Simulation summary

When MgO in the rock-salt structure with Be occupying 1 of the 16 Mg sites in the cell ((001) film clamped to the lattice of TiN, space group Cm, pseudocubic axes a ≤ b, single domain at 0 K and fixed strain) is calculated with r2SCAN+rVV10 with PBEsol's Born charges and ε∞ (remark: this method missed its lab check; r2SCAN+rVV10 misses the rise in permittivity seen in real (Be,Mg)O films), the mean static permittivity is 10.2, the static permittivity normal to the film is 9.00, the static permittivity along a is 10.8, the static permittivity along b is 10.8 and the static permittivity along c is 9.00.
When Y-doped, O-deficient Pca2_1 Hf0.5Zr0.5O2 with Y on 6.25% of cation sites and O vacancies on 1.56% (charge-compensating) plus 3.12% (uncompensated) of the O sites (fully relaxed Hf15Zr15Y2O61 supercell, one special quasi-random structure) is calculated with GGA-PBEsol (remark: not checked against measurements), the mean static permittivity (at fixed strain) is 24.8, the mean optical permittivity is 5.78, the static permittivity along the long axis a (at fixed strain) is 21.4, the static permittivity along b (at fixed strain) is 26.3 and the static permittivity along the polar axis c (at fixed strain) is 26.8.
We ran GGA-PBEsol on a rutile cell of 12 TiO2 formula units with 2 Ti replaced with Er and 1 O atom removed (lowest arrangement found, stress-free, space group Pm, the ideal rutile cell's axes a ≤ b, single domain at 0 K and fixed strain) (remark: the same calculation in r2SCAN+rVV10 missed its lab check; the rutile cell can't hold a distortion that may lower it; a very soft mode makes the permittivity uncertain along one axis; functionals disagree on whether it's polar; the cell is polar, so this may be a frozen ferroelectric's response; its symmetry isn't settled; undoped rutile TiO2 comes out much too soft) and found that its mean static permittivity is 68.2, its static permittivity along a is 77.3, its static permittivity along b is 77.3 and its static permittivity along c is 50.0.
When Hf0.5Zr0.5O2 in the tetragonal P42/nmc phase (in-plane lattice fixed to the polar phase's (101) plane at 0% biaxial strain, most stable orientation of this phase, one Hf16Zr16O64 special quasirandom structure) is calculated with r2SCAN+rVV10 (remark: this method missed its lab check), the mean static permittivity (at fixed strain) is 57.6, the static permittivity normal to the film (at fixed strain, with its fourfold axis at about 45° to the film's normal) is 48.4, the lowest principal static permittivity (at fixed strain) is 17.5, the middle principal static permittivity (at fixed strain) is 75.2 and the highest principal static permittivity (at fixed strain) is 80.1.
When Mg-doped m-HfO2 (P21/c), 3.12 cat% Mg, with 1.56% compensating O vacancies (in-plane lattice fixed to the polar phase's (001) plane at -1% biaxial strain, most stable orientation of this phase, one Hf31MgO63 special quasirandom structure) is calculated with r²SCAN (remark: not checked against measurements), the mean static permittivity (at fixed strain) is 16.9, the static permittivity normal to the film (at fixed strain, with its long axis along the film's normal and its twofold axis in the film's plane) is 14.6, the mean optical permittivity is 4.51, the lowest principal static permittivity (at fixed strain) is 14.2, the middle principal static permittivity (at fixed strain) is 18.0 and the highest principal static permittivity (at fixed strain) is 18.5.
When Ca-doped, O-deficient tetragonal HfO2 (P42/nmc) with Ca on 9.38% of cation sites and compensating vacancies on 4.69% of O sites (fully relaxed Hf29Ca3O61 supercell, one special quasi-random structure) is calculated with GGA-PBEsol (remark: the same calculation in r2SCAN+rVV10 missed its lab check; the tetragonal cell is distorted, and is tetragonal only on average; the cell is held, and may deform if free; nearer to cubic than to tetragonal), the mean static permittivity (at fixed strain) is 25.1, the lowest principal static permittivity (at fixed strain) is 21.6, the middle principal static permittivity (at fixed strain) is 25.6 and the highest principal static permittivity (at fixed strain) is 27.9.
We ran GGA-PBEsol on Sr5Ti4O13 (Ruddlesden-Popper) ((001) film at +3% biaxial strain, space group Cmc21, the ideal Ruddlesden-Popper cell's axes a ≤ b, single domain at 0 K and fixed strain) (remark: the same calculation in r2SCAN+rVV10 missed its lab check; the cell is polar, so this may be a frozen ferroelectric's response) and found that its mean static permittivity is 43.1, its static permittivity normal to the film is 31.2, its static permittivity along a is 49.1, its static permittivity along b is 49.1 and its static permittivity along c is 31.2.
We ran r²SCAN on Be-substituted polar orthorhombic HfO2 with Be on 3.12% of cation sites and 1.56% of the O sites vacant to compensate it (film orientation (001), 0% biaxial strain, Hf31BeO63 simulation cell, one quasi-random structure) (remark: not checked against measurements) and found that its mean static permittivity (at fixed strain) is 21.7, its static permittivity normal to the film (at fixed strain) is 22.7, its mean optical permittivity is 4.63, its static permittivity along the long axis a (at fixed strain) is 18.9, its static permittivity along b (at fixed strain) is 23.5 and its static permittivity along the polar axis c (at fixed strain) is 22.7.
We ran r2SCAN+rVV10 with PBEsol's Born charges and ε∞ on perovskite-phase LaScO3 (single-domain P21/m film, (001) orientation, biaxial strain of +3%, a ≤ b in pseudocubic notation, fixed cell at 0 K) (remark: not checked against measurements) and found that its mean static permittivity is 36.7, its static permittivity normal to the film is 28.1, its static permittivity along a is 40.9, its static permittivity along b is 41.2 and its static permittivity along c is 28.1.
We ran r²SCAN on m-phase ZrO2 (P21/c) containing silicon at 6.25% and tin at 6.25% of all cations (fully relaxed Zr28Si2Sn2O64 supercell, one special quasi-random structure) (remark: the monoclinic phase is strongly distorted; a more distorted form of the stress-free monoclinic phase is lower) and found that its mean static permittivity (at fixed strain) is 19.4, its lowest principal static permittivity (at fixed strain) is 16.1, its middle principal static permittivity (at fixed strain) is 19.6 and its highest principal static permittivity (at fixed strain) is 22.4.
We ran HSE on Mo-doped t-HfO2 (P42/nmc) with 12.5% of cation sites substituted and 6.25% of cation sites vacant for charge compensation (fully relaxed Hf26Mo4O64 supercell, one special quasi-random structure) (remark: the same calculation in r2SCAN+rVV10 missed its lab check; the tetragonal cell is distorted, and is tetragonal only on average) and found that its mean static permittivity (at fixed strain) is 28.9, its lowest principal static permittivity (at fixed strain) is 18.4, its middle principal static permittivity (at fixed strain) is 29.6 and its highest principal static permittivity (at fixed strain) is 38.7.
When monoclinic (P21/c) ZrO2 with Se on 6.25% of the anion sites (relaxed lattice, Zr32O60Se4 simulation cell) is calculated with r2SCAN+rVV10, the mean static permittivity (at fixed strain) is 23.4, the lowest principal static permittivity (at fixed strain) is 19.0, the middle principal static permittivity (at fixed strain) is 25.1 and the highest principal static permittivity (at fixed strain) is 26.0.
When the polar Pca2₁ phase of HfO2 with 6.25 cat.% Ba and 6.25 cat.% Mo (fully relaxed Hf28Ba2Mo2O64 supercell, one special quasi-random structure) is calculated with LDA, the mean static permittivity (at fixed strain) is 26.6, the static permittivity along the long axis a (at fixed strain) is 22.8, the static permittivity along b (at fixed strain) is 30.3 and the static permittivity along the polar axis c (at fixed strain) is 26.7.
We ran GGA-PBEsol on anatase TiO2 with 2 B for Ti and 1 O vacancy in 8 formula units (lowest arrangement found, stress-free, space group P1, the ideal anatase cell's axes a ≤ b, single domain at 0 K and fixed strain) (remark: the same calculation in r2SCAN+rVV10 missed its lab check; the anatase cell is probably only metastable; the cell is polar, so this may be a frozen ferroelectric's response) and found that its mean static permittivity is 31.6, its static permittivity along a is 44.1, its static permittivity along b is 38.1 and its static permittivity along c is 12.5.
When perovskite-phase BaZrO3 ((001) film at +2% biaxial strain, space group Fmmm, pseudocubic axes a ≤ b, single domain at 0 K and fixed strain) is calculated with LDA (remark: not checked against measurements; its symmetry isn't settled), the mean static permittivity is 75.0, the static permittivity normal to the film is 41.3, the static permittivity along a is 76.1, the static permittivity along b is 107 and the static permittivity along c is 41.3.
When tetragonal (P42/nmc) Hf0.5Zr0.5O2 with N on 1.56% of the anion sites and F on 1.56% of the anion sites (fully relaxed Hf16Zr16O62NF supercell, one special quasi-random structure) is calculated with GGA-PBEsol (remark: the same calculation in r2SCAN+rVV10 missed its lab check; functionals disagree widely), the mean static permittivity (at fixed strain) is 69.1, the lowest principal static permittivity (at fixed strain) is 19.8, the middle principal static permittivity (at fixed strain) is 74.4 and the highest principal static permittivity (at fixed strain) is 113.1.
When Cd-doped m-ZrO2 (P21/c), 6.25 cat% Cd, with 3.12% compensating O vacancies (fully relaxed Zr30Cd2O62 supercell, one special quasi-random structure) is calculated with GGA-PBEsol, the mean static permittivity (at fixed strain) is 20.2, the lowest principal static permittivity (at fixed strain) is 17.3, the middle principal static permittivity (at fixed strain) is 21.1 and the highest principal static permittivity (at fixed strain) is 22.2.
We ran HSE on monoclinic (P21/c) ZrO2 with Zn on 6.25% of the cation sites and compensating vacancies on 3.12% of the O sites (stress-free, one quasi-random Zr30Zn2O62 cell) and found that its mean static permittivity (at fixed strain) is 18.9, its lowest principal static permittivity (at fixed strain) is 16.2, its middle principal static permittivity (at fixed strain) is 19.7 and its highest principal static permittivity (at fixed strain) is 20.8.
When tetragonal HfO2 in P42/nmc with Y at 3.12% and Gd at 3.12% of the cation sites and O vacancies at 1.56% of the O sites for charge neutrality (fully relaxed Hf30YGdO63 supercell, one special quasi-random structure) is calculated with r²SCAN (remark: the same calculation in r2SCAN+rVV10 missed its lab check; the tetragonal cell is distorted, and is tetragonal only on average; functionals disagree widely), the mean static permittivity (at fixed strain) is 42.4, the lowest principal static permittivity (at fixed strain) is 20.8, the middle principal static permittivity (at fixed strain) is 40.9 and the highest principal static permittivity (at fixed strain) is 65.4.
We ran LDA on rutile TiO2 ((001) film strained 25% of the way to the lattice of MoO2, space group I212121, the ideal rutile cell's axes a ≤ b, single domain at 0 K and fixed strain) (remark: the same calculation in r2SCAN+rVV10 missed its lab check; its symmetry isn't settled; undoped rutile TiO2 comes out much too soft) and found that its mean static permittivity is 337, its static permittivity normal to the film is 500, its static permittivity along a is 255, its static permittivity along b is 255 and its static permittivity along c is 500.
We ran r²SCAN on Ba-doped m-ZrO2 (P21/c), 3.12 cat% Ba, with 1.56% compensating O vacancies (in-plane lattice fixed to the polar phase's (001) plane at -2% biaxial strain, most stable orientation of this phase, one Zr31BaO63 special quasirandom structure) (remark: not checked against measurements) and found that its mean static permittivity (at fixed strain) is 19.5, its static permittivity normal to the film (at fixed strain, with its long axis along the film's normal and its twofold axis in the film's plane) is 16.9, its mean optical permittivity is 4.87, its lowest principal static permittivity (at fixed strain) is 16.5, its middle principal static permittivity (at fixed strain) is 20.9 and its highest principal static permittivity (at fixed strain) is 21.2.
We ran GGA-PBEsol on Y-substituted polar orthorhombic ZrO2 with Y on 6.25% of cation sites and 1.56% of the O sites vacant to compensate it (film orientation (001), 0% biaxial strain, Zr30Y2O63 simulation cell, one quasi-random structure) (remark: not checked against measurements) and found that its mean static permittivity (at fixed strain) is 26.5, its static permittivity normal to the film (at fixed strain) is 28.9, its mean optical permittivity is 5.42, its static permittivity along the long axis a (at fixed strain) is 22.4, its static permittivity along b (at fixed strain) is 28.2 and its static permittivity along the polar axis c (at fixed strain) is 28.9.
When Er-doped m-Hf0.5Zr0.5O2 (P21/c), 6.25 cat% Er, with 1.56% compensating O vacancies (in-plane lattice fixed to the polar phase's (111) plane at 0% biaxial strain, most stable orientation of this phase, one Hf15Zr15Er2O63 special quasirandom structure) is calculated with r²SCAN (remark: not checked against measurements; the monoclinic phase is strongly distorted), the mean static permittivity (at fixed strain) is 25.3, the static permittivity normal to the film (at fixed strain, with its long axis at about 55° to the film's normal, its twofold axis at about 55° to the film's normal and the normal within its acute angle) is 23.3, the mean optical permittivity is 4.63, the lowest principal static permittivity (at fixed strain) is 17.1, the middle principal static permittivity (at fixed strain) is 23.9 and the highest principal static permittivity (at fixed strain) is 34.9.
We ran LDA on an anatase cell of 16 TiO2 units in which strontium replaces 1 of the titanium atoms and 1 oxygen atom is missing (lowest arrangement found, stress-free, space group Pm, the ideal anatase cell's axes a ≤ b, single domain at 0 K and fixed strain) (remark: the same calculation in r2SCAN+rVV10 missed its lab check; the cell is polar, so this may be a frozen ferroelectric's response) and found that its mean static permittivity is 35.9, its static permittivity along a is 35.5, its static permittivity along b is 49.5 and its static permittivity along c is 22.6.